Calculated properties

Q: What does HSE06 give for AlAsO4 (C2221) ((001) plane strained biaxially by -3%)?
A: The mean electron mass is 0.52 m_e.

Q: What does HSE06 give for ordered Ba0.25Sr0.75O2 (Fmmm) (uniaxial strain ∥ [001]: -1%)?
A: The volume is 15.9 Å³/atom.